{"formula": "uncovered (0001) face of cobalt", "case": "surface Co atom (bonded to 9 Co, and to O of the adsorbate; 0.1 Å above the adsorbate-free surface's top heavy atom; one of 4 alike) beside the adsorbed product of the step O2 → O* + O* (O2 dissociates at its O-O bond), coverage 1.19 per nm²", "xc": "PBEsol ΔSCF on r2SCAN+rVV10 geometries", "remark": "its calibration, in a metal, may not carry over; the product may have lower forms; about the mean of a spin-split line", "core-level Co 2p3/2 binding energy (from the Fermi level, calibrated to one measured line) [eV]": 778.38}
{"formula": "bare monoclinic HfO2(001)", "case": "Co atom (bonded to 7 C, and to 2 Hf of the surface) of intact adsorbed CoCp(CO)2, coverage 0.95 per nm²", "xc": "PBEsol ΔSCF on r2SCAN+rVV10 geometries", "remark": "its lab check passed, but had no case like this; the surface is metastable, as it has a lower form; its calibration, in a metal, may not carry over; a bond of the surface opens; less sure for a transition metal in a compound", "core-level Co 2p3/2 binding energy (from the vacuum level of the adsorbate-free surface, calibrated to one measured line) [eV]": 785.10}
{"formula": "clean Si-Co-Si trilayer-terminated CoSi2(111)", "case": "surface Co atom (bonded to 7 Si, and to N of the adsorbate; 0.4 Å below the adsorbate-free surface's top heavy atom) beside intact adsorbed benzotriazole, coverage 0.91 per nm²", "xc": "PBEsol ΔSCF on r2SCAN+rVV10 geometries", "remark": "its lab check passed, but had no case like this; its calibration, in a metal, may not carry over", "core-level Co 2p3/2 binding energy (from the Fermi level, calibrated to one measured line) [eV]": 778.66}